Calculated properties

Compound & Theory & Distance to the nearest Zr atom (at its lowest site) [Å] & Height above the clean surface's outermost atom (at its lowest site) [Å] & Magnitude of its Hirshfeld spin moment (at its lowest site) [μB] \\
\hline
single Ta adatom on the Zr(0001) surface & PBEsol & 2.62 & 1.80 & 0.82 \\